Calculated properties

[transition-state theory on optB88-vdW//r2SCAN+rVV10] non-crystalline Si₃N₄ with 4.3 surface NH₂ and 4.3 surface NH per square nanometer, reaction [C5H7O2]* + MoO2Cl2 → Cl* + [C5H7O2]MoO2Cl at a full inhibitor layer of acetylacetone (enol) (bound by Hacac + NH2* → C5H7O2* + NH3; 3.4 per nm²), less one molecule per cell,, 1.16 nm² cell, gas at 10 Pa (remark: not checked against measurements; its edge-sharing tetrahedra may be unusually reactive; one patch of a glass that a learned potential made; the slab has a lower form; with estimated vibrations): log10 of the rate constant of the reaction from the adsorbed state in s⁻¹ (400 °C) = -6.5
[transition-state theory on optB88-vdW//r2SCAN+rVV10] a-HfO₂ with an OH site density of 6.7 sites/nm², reaction O-H* + HfCl4 → O-HfCl3* + HCl at a full inhibitor layer of butylphosphonic acid (bound by BuPO3H2 + OH* → PC4H10O3* + H2O; 3.3 per nm²), 1.19 nm² cell, gas at 10 Pa (remark: not checked against measurements; one patch of a glass that a learned potential made; the top may be a constrained point on the way into the layer; with estimated vibrations): log10 of the rate constant of the reaction from the adsorbed state in s⁻¹ (250 °C) = 4.4
[transition-state theory on HSE06-D3(BJ)//r2SCAN+rVV10] amorphous SiO2 with 4.1 OH per nm², reaction O-[C4H12NSi]* + Hf(OiPr)4 → O-Hf(OiPr)3* + [C4H12NSi]OiPr (Hf(OiPr)4 = tetraisopropoxohafnium) at a full inhibitor layer of bis(dimethylamino)dimethylsilane (bound by SiMe2(NMe2)2 + H* → SiC4H12N* + C2H7N; 2.1 per nm²), less one molecule per cell,, 1.45 nm² cell, gas at 10 Pa (remark: not checked against measurements; an unconfirmed saddle; crowded by its periodic images; one patch of a glass that a learned potential made; the reference layer relaxed to a lower form; the slab has a lower form; with estimated vibrations): log10 of the rate constant of the reaction from the adsorbed state in s⁻¹ (250 °C) = -6.4
[transition-state theory on optB88-vdW//r2SCAN+rVV10] bare Ru(0001), reaction HfCp(NMe2)3 → C11H22HfN3* + H* (by C-H scission; HfCp(NMe2)3 = (cyclopentadienyl)tris(dimethylamido)hafnium) at a full inhibitor layer of butylphosphonic acid (bound by BuPO3H2 → PC4H10O3* + ½ H2; 5.7 per nm²), less one molecule per cell,, 1.57 nm² cell, gas at 10 Pa (remark: not checked against measurements; from a constrained structure, not a true saddle; the reference layer relaxed to a lower form; with estimated vibrations): log10 of the rate constant of the reaction from the adsorbed state in s⁻¹ (250 °C) = -41.4
[transition-state theory on rev-vdW-DF2//r2SCAN+rVV10] bare W(110), reaction Hf(NMe2)4 → Hf(NMe2)3* + NMe2* (Hf(NMe2)4 = tetrakis(dimethylamido)hafnium) at a full inhibitor layer of pyridine (bound by pyridine → C5H4N* + ½ H2; 4.7 per nm²), 1.48 nm² cell, gas at 10 Pa (remark: not checked against measurements; a higher saddle may lie on the way; an unconfirmed saddle; the inhibitors move aside, over an unknown barrier; with estimated vibrations): log10 of the rate constant of the reaction from the adsorbed state in s⁻¹ (250 °C) = -23.4
[transition-state theory on optB88-vdW//r2SCAN+rVV10] a-Al₂O₃ with an OH site density of 7.2 sites/nm², reaction [C2H3O2]* + MoF6 → F* + [C2H3O2]MoF5* at a full inhibitor layer of acetic acid (bound by AcOH + OH* → C2H3O2* + H2O; 5.4 per nm²), 1.11 nm² cell, gas at 10 Pa (remark: not checked against measurements; from a constrained structure, not a true saddle; one patch of a glass that a learned potential made; the constraint may raise the top; the reference layer relaxed to a lower form; the slab has a lower form; with estimated vibrations): log10 of the rate constant of the reaction from the adsorbed state in s⁻¹ (400 °C) = -4.6